First-principles data

## YLiSi (#189)
DFT (r2SCAN) results
volume: 20 Å³/atom

## Rh3Ni3MgP4 (11-22) surface (#187), NSP calculation
DFT (r2SCAN) results
work function: 4.4 eV

## Pt2TlS3 (#164), neutral missing sulfur atom (v_S)
hybrid DFT (HSE06) results
change of the net moment by a vacancy: 0.00 μB

## A15 Nb3Si (1 0 0) surface (#223)
DFT (PBEsol) results
surface energy: 2.4 J/m2

## Pt3Sb (I4/mmm)
DFT (r2SCAN) results
volume: 17 Å³/atom

## LaBi (Fm-3m)
DFT (PBEsol) results
formation energy: -1.1 eV/atom
observed: formation enthalpy -53 kcal/mol (NaCl type)

## V3Ta2Si3 (1 0 1) surface (#72)
DFT (r2SCAN) results
work function: 4.3 eV

## Ga2Pt4Ca (#136)
DFT (PBEsol) results
shear modulus: 53 GPa
Young's modulus: 145 GPa